Calculated properties

CaS2 (C2/c) / HSE06 / elastic Debye temperature: 365.3 K
Ga2CdSe2Te2 (No. 5) / r²SCAN / lattice constant a: 8.396 Å / lattice constant b: 11.26 Å / lattice constant c: 5.983 Å / density: 5.354 g/cm³ / mean distance to the nearest neighbour: 2.526 Å / β of the conventional cell: 133.1 °
Zr3AuZn2 (P4/mmm) / SevenNet-l3i5 (machine-learned potential) / volume: 19.4 Å³/atom
CrVNb4C2N4 (No. 8), -3% biaxial strain in the (100) plane / HSE06 / density of states within about 0.4 eV of the Fermi level: 0.242 states/eV per atom / energy relative to the unstrained cell: 44.31 meV/atom / mean in-plane stress, positive in tension: -24.83 GPa
VAlGaInAs4 (No. 6) / r²SCAN / lattice constant a: 7.029 Å / lattice constant b: 4.102 Å / lattice constant c: 7.134 Å / density: 4.791 g/cm³ / mean distance to the nearest neighbour: 2.481 Å / β of the conventional cell: 108.7 °
MoAl2Sr2BaO9 (No. 164) / PET-MAD-S 1.6+D3(BJ) (machine-learned potential) / elastic Debye temperature: 612.0 K
Ni2Rb3CsO4 (No. 38) / r²SCAN / magnetic moment: 0.40 μB/atom
GeSe (No. 87) / r2SCAN+rVV10 / lowest optical phonon at the zone centre (negative if imaginary): 29.91 cm⁻¹
AlGaBSb3 (No. 44) / HSEsol / volume: 24.5 Å³/atom
CuHgGaTe3 (Cm) / PET-OMAD-S (machine-learned potential) / lowest optical phonon at the zone centre (negative if imaginary): 25.95 cm⁻¹ / mean lattice thermal conductivity at 300 K: 1.888 W/(m K) / mean lattice thermal conductivity at 300 K with a single isotope of each element: 1.897 W/(m K)
GdTaO4 (P2/c), +1.5% shear strain between [010] and [100] / PET-OMat-S (machine-learned potential) / lowest optical phonon at the zone centre (negative if imaginary): 96.83 cm⁻¹
MgKAsCl6 (No. 149), on the lattice of KMgSbCl6 / B3PW91 / calculated band gap: 4.82 eV
CdAu2SiS3Te (No. 8) / r2SCAN+SOC / volume: 24.0 Å³/atom
Na2PdH6 (Fm-3m), +3% uniaxial strain along [001], other dimensions held / LDA / mean electronic relative permittivity: 3.580 / long-wavelength refractive index (mean over directions): 1.892 / birefringence (extraordinary less ordinary index): -0.002
ZnPbS2 (No. 31) / PET-OMAD-S (machine-learned potential) / lowest optical phonon at the zone centre (negative if imaginary): 29.58 cm⁻¹
NiYC2 (No. 38) / PBEsol / density of states within about 0.2 eV of the Fermi level: 0.319 states/eV per atom / mean Fermi velocity: 3.504 10⁵ m/s
AgRuHfY (No. 99) / PBEsol / elastic Debye temperature: 259.1 K
IrB (No. 129) / MACE-MPA-0 (machine-learned potential) / volume: 11.0 Å³/atom
Nb3C2 (No. 127) / SOGGA / calculated band gap: 0.00 eV
ZnMgK2STe2 (No. 8) / TM / electron effective mass: 0.24 m_e
GaInSbAs (No. 129) / r2SCAN+SOC (remark: doubtful) / density of states within about 0.2 eV of the Fermi level: 0.331 states/eV per atom
Zr4GeSi (No. 97) / SCAN+rVV10 (remark: doubtful: it includes the strain energy of another functional's geometry) / formation energy: -0.85 eV/atom
L11 AgPd / PBEsol+DMFT / largest lasting moment of a d shell in the paramagnet: 0.033 μB / largest instantaneous moment of a d shell: 0.607 μB / mass enhancement of the quasiparticles: 1.048
SnSr4Te5 (No. 166) / PBEsol / volume: 35.2 Å³/atom
Ba3Au2Zn2As4 (P-3m1), +1.5% uniaxial strain along [1-100] / r²SCAN (remark: without LO-TO splitting) / highest zone-center phonon: 203 cm-1
Rb2AuCl (Fm-3m), on the lattice of Cs2AuCl / HSE06 / mean distance to the nearest neighbour: 3.720 Å / mean distance from the Rb site to its 8 nearest neighbours: 3.720 Å
InB4PSb2As2 (No. 1) / HSE06 (remark: doubtful: it includes the strain energy of another functional's geometry) / energy of mixing from InB4PSb4 and InB4PAs4 in the I-4 structure: 27.48 meV/atom
Al2NP (No. 156), -0.8% biaxial strain in the (11-20) plane / HSEsol / calculated smallest direct gap: 0.260 eV / energy relative to the unstrained cell: 1.912 meV/atom / mean in-plane stress, positive in tension: -2.408 GPa
MoMgSrBaO6 (No. 216) / r²SCAN / formation energy: -2.89 eV/atom
AgCuBeGeS4 (No. 82) / PBEsol / formation energy: -0.46 eV/atom
Zr4Cu3In (P4/mmm) / PBEsol / lowest optical phonon at the zone centre (negative if imaginary): 79.35 cm⁻¹
TiGe (P63/mmc) / rSCAN / volume: 17.2 Å³/atom